amorphous In-Ga-Zn oxide (In:Ga:Zn = 1:4:1), O atom (bonded to 3 Ga at 1.82 to 1.98 Å), defect-free, quenched sample 3 by HSE06 on r2SCAN geometries (remark: such values missed their lab check; a learned potential made the glass) => quadrupole coupling C_Q of ¹⁷O 5.16 MHz
metal-insulator-metal structure with Mo(110) electrodes and an amorphous Al2O3 dielectric, Al atom (bonded to 2 O at 1.88 Å and 4 Mo at 2.66 to 3.09 Å; 2.2 Å into the amorphous Al2O3 from the electrode's outer plane) in a stack by r²SCAN (remark: one small model of the interface; the stack has a lower, rebuilt form) => Bader charge of Al (ground state) 1.55 e, gain of electrons on the atom with a core hole (in the bands within about 1 eV of the Fermi level) 0.08
macedonite (PbTiO3), Co at an interstitial site (Co_{i}) by DD-RSH-CAM => distance from the Co atom to its nearest neighbour, O (charge -1) 1.96 Å
diffusion of Ti along the Cu(111)–Ru(0001) coincidence boundary, 13:12 interface supercell, azimuthal rotation 16.1°, misfit strain of -2.7% and -2.7% taken up by Ru by RPBE (remark: the same calculation in r2SCAN missed its lab check; an idealized interface) => activation energy including any defect formation (along [-101]) 1.47 eV, activation energy including any defect formation (along [1-21]) 1.47 eV, activation energy in the easiest direction minus the bulk's -0.15 eV, activation energy in the easiest direction minus the bulk's, plus the segregation energy -1.12 eV
β-Si3N4 in P6_3/m, Al atom occupying a Si lattice site adjacent to a B atom occupying a Si lattice site (Al_{Si}–B_{Si}), charge -1, spin 1/2, about Cs symmetry, nucleus: B with 4 N at 1.59 to 1.63 Å, part of the defect, 1.63 Å from the atom with the most spin by r2SCAN on HSE06 geometries => quadrupole coupling eQVzz/h of ¹¹B 0.31 MHz, net spin on the atom (in its Voronoi cell) -0.013 electrons
AlH(CH3)2 + SiHCl → Al(SiH2Cl)(CH3)2 (insertion, gas phase) by r2SCAN-D4//ωB97X-D3(BJ) => reaction enthalpy at 298 K -206.6 kJ/mol
amorphous In-Zn-O with In:Zn = 2:1, O atom (bonded to 3 In and 1 Zn at 1.94 to 2.22 Å), defect-free, melt-quenched sample 4 by HSE06 on r2SCAN geometries (remark: such values missed their lab check; a learned potential made the glass) => quadrupole coupling C_Q of ¹⁷O -2.69 MHz
GaN, As atom occupying a N lattice site adjacent to a N self-interstitial (As_{N}–N_{i}), N↑ − N↓ equivalent to 1 μB at q = 0 and 0 μB at q = -1 by DD-r2SCAN + one-dimensional multiphonon theory with HSE06 coupling (remark: the pair isn't bound at some charges; such values missed their lab check badly, and real capture can be far faster) => direct multiphonon capture cross-section at 300 K (electron capture at charge 0) 7.8e-16 cm²